Computed values

At the r²SCAN+U level, CuBaO$_2$ (Cmcm, orthorhombic) shows a volume per atom of 16.5 Å³ per atom.